When the band of the umbrella of GeH3 bonded to Si (2 modes per cell) at the reacting site after the step Ge2H6(g) → GeH3* + GeH3* (at an adatom and the nearest rest atom (bare Si and bare Si)) on clean, adatom-reconstructed silicon(111)-2×2 surface (simulation cell of 1.5 nm²) is calculated with r2SCAN+rVV10 (remark: the product may have lower forms), the lowest harmonic frequency in the band is 759 cm-1 and the harmonic wavenumber of the highest mode in the band is 777 cm-1.
We ran r2SCAN+rVV10 on the band of the bend of CH bonded to two C and Ru (mixed with the C-C stretch of CH bonded to two C and Ru; the 4th highest in wavenumber of 7 such; 6 modes per cell) at the reacting site after the step RuCp2 → Ru(C5H5)* + C5H5* on Ru(0001), with a quarter layer of O in hcp hollows (2×2) (1.0 nm² cell) (remark: such values missed their lab check in r2SCAN+rVV10; the product may have lower forms) and found that its lowest harmonic frequency in the band is 1009 cm-1 and its harmonic wavenumber of the highest mode in the band is 1073 cm-1.
We ran r2SCAN+rVV10 on the band of the bend of OH bonded to two Hf (the 3rd highest in wavenumber of 5 such; 2 modes per cell) at the reacting site after the step O-H* + O-HfCl3* → (O)2HfCl2* + HCl (earlier: HfCl4 binds at O-H and loses Cl as HCl) on a-HfO2 (6.7 OH/nm²) (simulation cell of 1.2 nm²) (remark: such values missed their lab check in r2SCAN+rVV10; one small patch, and a learned potential made the glass; the product may have lower forms) and found that its lowest harmonic frequency in the band is 793 cm-1, its harmonic wavenumber of the highest mode in the band is 800 cm-1 and its vibrational wavenumber (harmonic, probing field normal to the surface) is 800 cm-1.
We ran r2SCAN+rVV10 on the band of the rock of CH3 bonded to Si (the higher in wavenumber of 2 such; 2 modes per cell) at the reacting site after the step O-H* + SiMe3(OEt) → O-SiMe2(OEt)* + CH4 on a-SiO2 (4.1 OH/nm²) (simulation cell of 1.5 nm²) (remark: such values missed their lab check in r2SCAN+rVV10; one small patch, and a learned potential made the glass; the product may have lower forms) and found that its lowest harmonic frequency in the band is 843 cm-1 and its harmonic wavenumber of the highest mode in the band is 864 cm-1.
When the band of the scissor of NH2 bonded to Hf and Si (2 modes per cell) at the reacting site after the step N-H* + N-Hf(NH2)3* → (N)2Hf(NH2)2* + NH3 (earlier: HfCl4 binds at N-H and loses Cl as HCl, then NH3 replaces the grafted group's Cl with NH2, releasing HCl (three times)) on β-Si3N4(0001) (NH2: 6.0 nm⁻², NH: 6.0 nm⁻²) (simulation cell of 1.5 nm²) is calculated with r2SCAN+rVV10 (remark: such values missed their lab check in r2SCAN+rVV10; the product may have lower forms), the lowest harmonic frequency in the band is 1553 cm-1, the harmonic wavenumber of the highest mode in the band is 1568 cm-1, the vibrational wavenumber (harmonic, probing field normal to the surface) is 1565 cm-1 and the harmonic wavenumber ν̃ probed by an in-plane electric field is 1557 cm-1.
We ran r2SCAN+rVV10 on the band of the C-H stretch of CH3 bonded to N (the lower in wavenumber of 2 such; 3 modes per cell) at the reacting site after the step Ti(NMe2)4 → Ti(NMe2)3* + NMe2* on clean (111) surface of iridium (simulation cell of 1.0 nm²) (remark: such values missed their lab check in r2SCAN+rVV10; the product may have lower forms) and found that its lowest harmonic frequency in the band is 2856 cm-1 and its harmonic wavenumber of the highest mode in the band is 2902 cm-1.
We ran r2SCAN+rVV10 on the band of the C-H stretch of CH bonded to two C and Ru (4 modes per cell) at the reacting site after the step O-H* + Ru(EtCp)2 → O-Ru(EtCp)* + EtCpH on hydroxylated α-Al2O3(0001), with 15.3 bridging OH per nm² (1.4 nm² cell) (remark: such values missed their lab check in r2SCAN+rVV10; the product may have lower forms) and found that its lowest harmonic frequency in the band is 3168 cm-1 and its harmonic wavenumber of the highest mode in the band is 3205 cm-1.
We ran r2SCAN+rVV10 on the band of the rock of CH3 bonded to N (mixed with the antisymmetric N-C stretch of CH3 bonded to N; the 3rd highest in wavenumber of 3 such; 6 modes per cell) at the reacting site after the step S-H* + Hf(NMe2)4 → S-Hf(NMe2)3* + HNMe2 on (SH + H)/Ge(100)-(2×1) with one pair on every dimer and all pairs oriented alike along the row (simulation cell of 1.3 nm²) (remark: the product may have lower forms) and found that its lowest harmonic frequency in the band is 1077 cm-1 and its harmonic wavenumber of the highest mode in the band is 1098 cm-1.